First-principles data

vdW-DF predicts that a sheet of NbWSe4 (+1% biaxial strain in its plane) has a workfunction of 5.52 eV.

GGA-PBE gives BiRuLa₂O₆ (space group R3) a density of states within about 0.2 eV of the Fermi energy of 0.502 states/eV per atom, a spin polarization near the Fermi level of -98.93 % and a largest single-site spin moment (m_max) of 0.606 Bohr magnetons.

PW91 predicts that PdCd₃ (space group Pm-3m) (+3% uniaxial strain along [001]) has a density of states within about 0.2 eV of the Fermi energy of 0.317 states/eV per atom, a mean Fermi speed of 11.52 10⁵ m/s, a strain energy Es of 1.718 meV per atom and a tension-positive uniaxial stress of 1.022 GPa.

MEAM (force field) predicts that Fe₂CoNi₅ (space group Pmmm) (remark: without LO-TO splitting) has a highest-frequency Γ mode without LO–TO splitting of 305 cm^-1.